At the HISS level, F_O in amorphous In-Zn oxide (In:Zn = 1:3) (O site originally coordinated by three Zn (1.93, 1.96, 2.19 Å) and one In (2.17 Å), EF at the CBM, relative to ½F2 and ½O2) (remark: a learned potential made the glass; not checked against measurements; one site in one model) shows a formation energy (charge +1) of -0.90 eV.